Calculated properties

| formula | symmetry | method | remark | NiCu$_{4}$–NiAg$_{4}$ mixing energy (I4/m endmembers as reference) [meV per atom] |
|---|---|---|---|---|
| Ag$_{2}$Cu$_{2}$Ni | #8 | LDA | doubtful: it includes the strain energy of another functional's geometry | 70.83 |